formula	case	theory	remark	result
an extra Cl atom in amorphous Ti35Si22N43	in one cell, at the highest saddle of the easiest endless path, with nearby atoms Ti 2.37, Ti 2.38, N 2.42, N 2.42, Ti 2.44, N 2.49, Ti 2.55 Å away, without zero-point energy	PBEsol on rescaled r²SCAN geometries	not checked against measurements; a site's energy may be too low, if the glass itself settled; a most stable site has a host atom moved to another place, and a lower one may have been missed; for H in metallic glasses such barriers are mostly above the measured ones; a learned potential made the glass	activation energy of diffusion 3.81 eV
Si0.5Ge0.5(100) with OH bonded to each dimer's Si and H bonded to its Ge, alternating from side to side along the dimer row	band of the skeletal bend at Mo bonded to Cl and three O (one mode per cell) at the reacting site after the step O-H* + MoO2Cl2 → O-MoO2Cl* + HCl, computational cell 1.2 nm² in area	DFT (PBEsol)	one random arrangement of the alloy; the product may have lower forms	harmonic wavenumber 325 cm-1